First-principles data

The band of the bend of OH bonded to Si (the highest in wavenumber of 3 such; one mode per cell) at the reacting site before the step Mg-O-H* + HfCl4 → Mg-O-HfCl3* + HCl (earlier: MgCp2 binds at O-H and loses Cp as CpH, then H2O replaces the grafted group's Cp with OH, releasing CpH) on low-cristobalite SiO2(101) (single-silanol coverage: 4.9 nm⁻²) (slab model with a cell area of 1.6 nm²) was studied in DFT-PBEsol (remark: such values missed their lab check in r2SCAN+rVV10; other bonds also changed, which the equation doesn't show), where its vibrational frequency in the harmonic approximation equals 1068 cm-1.